## orthorhombic InGaTe₃ [Cmc2₁]
r2SCAN+D3(BJ) results
median energy of the optical transitions: 3.586 eV

## Be8SeO7 [P3m1]
hybrid DFT (HSE06) results
median energy of the optical transitions: 12.54 eV

## orthorhombic ordered CsMg₀.₅Zn₀.₅AgS₂ [C222]
DFT (r2SCAN) results
median energy of the optical transitions: 6.387 eV
energy of mixing from CsMgAgS2 and CsZnAgS2 in the Cmme structure: -2.380 meV/atom

## orthorhombic ordered Zn₀.₅Cd₀.₅Se [Pmn2₁]
MVS results
median energy of the optical transitions: 6.336 eV

## monoclinic CsRb₂Au₃Sb₂ [C2/m]
DFT (r2SCAN) results
median energy of the optical transitions: 3.181 eV

## monoclinic TeSe₃O₈ [Pm]
GW (G0W0 from r2SCAN) results
median energy of the optical transitions: 8.555 eV

## triclinic ordered AgZnIn₀.₅Ga₀.₅S₃ [P1]
DFT (r2SCAN) results
median energy of the optical transitions: 6.149 eV
energy of mixing from AgZnGaS3 and AgZnInS3 in the Cm structure: 1.836 meV/atom

## orthorhombic WSSe [Pnnm]
rev-vdW-DF2 results
median energy of the optical transitions: 4.149 eV

## tetragonal ordered Hf₀.₂₅Zr₀.₇₅O₂ [I4̄2m]
AK13 results
median energy of the optical transitions: 8.553 eV

## tetragonal ordered Zr₀.₇₅Ti₀.₂₅NH [I4mm]
MS0 results
median energy of the optical transitions: 5.001 eV

## tetragonal LuTaO₄ [I4₁/a]
hybrid DFT (HSE06) results
median energy of the optical transitions: 10.86 eV

## monoclinic SrIn₂O₄ [P2₁/m]
hybrid DFT (HSE06) results
median energy of the optical transitions: 10.35 eV

## beta-TeO₃
hybrid DFT (HSE06) results
median energy of the optical transitions: 10.17 eV

## cubic MgSO₄ [F4̄3m]
MS1 results
median energy of the optical transitions: 13.66 eV

## In2AlPAs2 [Pm]
DFT (r2SCAN) results
median energy of the optical transitions: 4.360 eV

## rhombohedral Ge₃NO₄F₃ [R3]
hybrid DFT (HSE06) results
median energy of the optical transitions: 8.417 eV

## tetragonal ordered Zn₂Si₀.₅Ge₀.₅O₄ [I4̄]
DFT (r2SCAN) results
median energy of the optical transitions: 10.93 eV
energy of mixing from Zn2SiO4 and Zn2GeO4 in the I-42d structure: 3.491 meV/atom

## monoclinic ordered Mg₀.₅Zn₀.₅HfN₂ [C2]
hybrid DFT (HSE06) results
median energy of the optical transitions: 7.743 eV
energy of mixing from ZnHfN2 and MgHfN2 in the I-42d structure: -0.103 meV/atom

## monoclinic ScGa₃Al₂N₆ [P2]
RS-DDH results
median energy of the optical transitions: 8.551 eV

## monoclinic CoRhAs₂S₂ [P2₁]
DFT (r2SCAN) results
median energy of the optical transitions: 3.227 eV
energy of mixing from RhAsS and CoAsS in the P213 structure: 13.71 meV/atom

## monoclinic Cu₂Ag₂TiTe₄ [C2]
hybrid DFT (HSE06) results
median energy of the optical transitions: 4.016 eV
energy of mixing from Cu4TiTe4 and Ag4TiTe4 in the I-42m structure: 1.716 meV/atom

## AlGaSeSTe [Cc]
HSE12 results
median energy of the optical transitions: 6.672 eV

## tetragonal ordered Zn₀.₂Cd₀.₈S [I4̄]
DFT (r2SCAN) results
median energy of the optical transitions: 6.272 eV

## tetragonal ordered Hf₀.₂₅Zr₀.₅Ti₀.₂₅SiO₄ [P4̄m2]
MN15-L results
median energy of the optical transitions: 10.03 eV